Calculations on crystalline germanium (Fd-3m) doped to 1.4×10²¹ cm⁻³ with substitutional zinc (3.12 atomic percent) (periodically repeated neutral dopants, lattice constants fixed at the undoped r2SCAN values, no SOC, L-point conduction band edge) with DFT-r2SCAN (remark: not checked against measurements) yield a Fermi level depth below the valence band maximum (undoped host, rigid-band approximation, same hole concentration) of 0.729 eV and a rigid-band DOS at EF of the host at the same p-type carrier concentration of 6.9e+21 per eV per cm³.
With DFT-r2SCAN, we obtain for InP (F-43m) with Mn on 3.12% of the In sites (6.1×10²⁰ cm⁻³) (periodic array of neutral dopants, at the undoped r2SCAN+rVV10 lattice, site symmetry -43m, no spin-orbit coupling) (remark: not checked against measurements) a Fermi level depth below the valence band maximum (undoped host, rigid-band approximation, same hole concentration) of 0.175 eV and a rigid-band DOS at EF of the host at the same p-type carrier concentration of 5.3e+21 per eV per cm³.
Calculations on GaAlAs2:Zn (P-4m2, 12.5% of Al sites, [Zn] = 1.4×10²¹ cm⁻³) (ordered alloy phase, periodic dopants in the neutral charge state, undoped r2SCAN lattice vectors, spin-orbit effects omitted) with TASK on r2SCAN geometries (remark: not checked against measurements) yield a Fermi level depth below the valence band maximum (undoped host, rigid-band approximation, same hole concentration) of 0.296 eV and a rigid-band DOS at EF of the host at the same p-type carrier concentration of 7.4e+21 per eV per cm³.
Calculations on InAs (F-43m) with Ca on 1.56% of the In sites (2.8×10²⁰ cm⁻³) (periodic array of neutral dopants, at the undoped r2SCAN+rVV10 lattice, no spin-orbit coupling) with TASK on r2SCAN geometries (remark: not checked against measurements) yield a Fermi level depth below the valence band maximum (undoped host, rigid-band approximation, same hole concentration) of 0.119 eV and a rigid-band DOS at EF of the host at the same p-type carrier concentration of 3.6e+21 per eV per cm³.
Calculations on Cu-doped ZnTe (F-43m, 6.25% of Zn sites substituted, 1.1×10²¹ cm⁻³) (neutral dopant repeated periodically, cell clamped at the dopant-free r2SCAN+rVV10 lattice, SO coupling ignored) with HSE06 on r2SCAN geometries (remark: not checked against measurements) yield a Fermi level depth below the valence band maximum (undoped host, rigid-band approximation, same hole concentration) of 0.255 eV and a rigid-band DOS at EF of the host at the same p-type carrier concentration of 6.8e+21 per eV per cm³.
Calculations on CdTe (F-43m) with As on 6.25% of the Te sites (9.0×10²⁰ cm⁻³) (periodic array of neutral dopants, at the undoped r2SCAN+rVV10 lattice, no spin-orbit coupling) with LAK on r2SCAN geometries (remark: not checked against measurements) yield a Fermi level depth below the valence band maximum (undoped host, rigid-band approximation, same hole concentration) of 0.197 eV and a rigid-band DOS at EF of the host at the same p-type carrier concentration of 7.2e+21 per eV per cm³.
Calculations on ZnTe (F-43m) with As on 1.56% of the Te sites (2.8×10²⁰ cm⁻³) (periodic array of neutral dopants, at the undoped r2SCAN+rVV10 lattice, no spin-orbit coupling) with DFT-r2SCAN (remark: not checked against measurements) yield a penetration of the Fermi level into the valence band of 0.098 eV and a Fermi level position below the conduction band minimum of 1.920 eV.
Calculations on Sb-doped ZnTe (F-43m, 6.25% of Te sites substituted, 1.1×10²¹ cm⁻³) (neutral dopant repeated periodically, cell clamped at the dopant-free r2SCAN+rVV10 lattice, SO coupling ignored) with DFT-r2SCAN (remark: not checked against measurements) yield a penetration of the Fermi level into the valence band of 0.203 eV and a Fermi level position below the conduction band minimum of 1.951 eV.
With DFT-r2SCAN, we obtain for 0.781 at.% Mg-substituted Ge (Fd-3m, impurity density 3.4×10²⁰ cm⁻³) (periodically repeated neutral dopants, lattice constants fixed at the undoped r2SCAN values, no SOC, L-point conduction band edge) (remark: not checked against measurements; the band is ill-defined at some k-points) a penetration of the Fermi level into the valence band of 0.254 eV and a Fermi level position below the conduction band minimum of 0.602 eV.
Calculations on F-43m GaSb containing 5.5×10²⁰ cm⁻³ of Si_Sb defects (3.12% of Sb sites) (neutral dopant repeated periodically, cell clamped at the dopant-free r2SCAN+rVV10 lattice, SO coupling ignored) with TASK on r2SCAN geometries (remark: not checked against measurements) yield a penetration of the Fermi level into the valence band of 0.267 eV and a Fermi level position below the conduction band minimum of 1.170 eV.
With LAK on r2SCAN+rVV10 geometries, we obtain for V-doped 2H-WSe2 (P63/mmc) with 4.17% of W sites substituted (6.7×10²⁰ cm⁻³) (layered bulk, neutral dopants in a periodic supercell, undoped r2SCAN+rVV10 lattice parameters, without SOC) (remark: not checked against measurements; the sampled k-points may miss some valleys) a Fermi level position below the valence band maximum of the undoped host at the same hole concentration with a jellium background of 0.302 eV.
Calculations on Si-doped BP (F-43m, 3.12% of P sites substituted, 1.3×10²¹ cm⁻³) (periodic neutral impurities, r2SCAN lattice of the undoped host, spin-orbit coupling neglected) with DFT-r2SCAN (remark: not checked against measurements) yield a Fermi level position below the valence band maximum of the undoped host at the same hole concentration with a jellium background of 0.357 eV.
With TASK on r2SCAN geometries, we obtain for Mg-doped GaP (F-43m, 6.25% of Ga sites substituted, 1.5×10²¹ cm⁻³) (periodic neutral impurities, r2SCAN lattice of the undoped host, spin-orbit coupling neglected) (remark: not checked against measurements) a Fermi level depth below the valence band maximum (undoped host, rigid-band approximation, same hole concentration) of 0.356 eV and a rigid-band DOS at EF of the host at the same p-type carrier concentration of 6.9e+21 per eV per cm³.
With HSE06 on r2SCAN+rVV10 geometries, we obtain for P-doped 2H-MoSe2 (P63/mmc) with 2.08% of Se sites substituted (6.7×10²⁰ cm⁻³) (layered bulk, neutral dopants in a periodic supercell, undoped r2SCAN+rVV10 lattice parameters, without SOC) (remark: not checked against measurements) a Fermi level depth below the valence band maximum (undoped host, rigid-band approximation, same hole concentration) of 0.303 eV and a rigid-band DOS at EF of the host at the same p-type carrier concentration of 5e+21 per eV per cm³.
Calculations on InAs (F-43m) with Hg on 6.25% of the In sites (1.1×10²¹ cm⁻³) (periodic array of neutral dopants, at the undoped r2SCAN+rVV10 lattice, no spin-orbit coupling) with TASK on r2SCAN geometries (remark: not checked against measurements) yield a penetration of the Fermi level into the valence band of 0.261 eV and a Fermi level position below the conduction band minimum of 0.782 eV.
With DFT-r2SCAN, we obtain for InAlP2 (P-4m2) with Be on 3.12% of the Al sites (3.4×10²⁰ cm⁻³) (ordered alloy, periodic array of neutral dopants, at the undoped r2SCAN lattice, no spin-orbit coupling) (remark: not checked against measurements) a Fermi level depth below the valence band maximum (undoped host, rigid-band approximation, same hole concentration) of 0.151 eV and a rigid-band DOS at EF of the host at the same p-type carrier concentration of 4.2e+21 per eV per cm³.
Calculations on Si3Ge (space group P-4m2) in which Be replaces 6.25% of the Ge atoms (7.5×10²⁰ cm⁻³) (ordered alloy phase, periodic dopants in the neutral charge state, undoped r2SCAN lattice vectors, spin-orbit effects omitted) with TASK on r2SCAN geometries (remark: not checked against measurements) yield a penetration of the Fermi level into the valence band of 0.455 eV and a Fermi level position below the conduction band minimum of 1.132 eV.
With DFT-r2SCAN, we obtain for 1.56 at.% Be-substituted Si (Fd-3m, impurity density 7.7×10²⁰ cm⁻³) (periodic neutral impurities, r2SCAN lattice of the undoped host, spin-orbit coupling neglected) (remark: not checked against measurements) a penetration of the Fermi level into the valence band of 0.350 eV and a Fermi level position below the conduction band minimum of 1.018 eV.
With DFT-r2SCAN, we obtain for GaAlAs2 (space group P-4m2) in which Be replaces 3.12% of the Ga atoms (3.4×10²⁰ cm⁻³) (ordered alloy phase, periodic dopants in the neutral charge state, undoped r2SCAN lattice vectors, spin-orbit effects omitted) (remark: not checked against measurements) a Fermi level depth below the valence band maximum (undoped host, rigid-band approximation, same hole concentration) of 0.122 eV and a rigid-band DOS at EF of the host at the same p-type carrier concentration of 4.7e+21 per eV per cm³.
Calculations on As-doped γ-InSe (space group R3m), 2% As on the Se sublattice, 3.4×10²⁰ cm⁻³ (bulk vdW solid, neutral dopant array, 3-fold In-coordinated site in the lower half of the layer (z), undoped-host lattice parameters from r2SCAN+rVV10, site point group 3m, SOC off) with r2SCAN on r2SCAN+rVV10 geometries (remark: not checked against measurements; another form is close in energy, and other methods may prefer it) yield a Fermi level depth below the valence band maximum (undoped host, rigid-band approximation, same hole concentration) of 0.239 eV and a rigid-band DOS at EF of the host at the same p-type carrier concentration of 2.4e+21 per eV per cm³.
Calculations on 1.56 at.% Mg-substituted Ge (Fd-3m, impurity density 6.8×10²⁰ cm⁻³) (periodically repeated neutral dopants, lattice constants fixed at the undoped r2SCAN values, no SOC, L-point conduction band edge) with HSE06 on r2SCAN geometries (remark: not checked against measurements) yield a Fermi level position below the valence band maximum of the undoped host at the same hole concentration with a jellium background of 0.495 eV.
With TASK on r2SCAN+rVV10 geometries, we obtain for P3̅m1 HfS2 with N at 1.7×10²¹ cm⁻³ on 5.56% of S sites (layered bulk, neutral dopants in a periodic supercell, undoped r2SCAN+rVV10 lattice parameters, without SOC) (remark: not checked against measurements) a penetration of the Fermi level into the valence band of 0.215 eV and a Fermi level position below the conduction band minimum of 2.433 eV.
With LAK on r2SCAN geometries, we obtain for 0.781 at.% In-substituted Si (Fd-3m, impurity density 3.9×10²⁰ cm⁻³) (periodic neutral impurities, r2SCAN lattice of the undoped host, spin-orbit coupling neglected) (remark: not checked against measurements) a Fermi level position below the valence band maximum of the undoped host at the same hole concentration with a jellium background of 0.163 eV.
With LAK on r2SCAN geometries, we obtain for crystalline germanium (Fd-3m) doped to 1.4×10²¹ cm⁻³ with substitutional magnesium (3.12 atomic percent) (periodically repeated neutral dopants, lattice constants fixed at the undoped r2SCAN values, no SOC, L-point conduction band edge) (remark: not checked against measurements) a Fermi level position below the valence band maximum of the undoped host at the same hole concentration with a jellium background of 0.712 eV.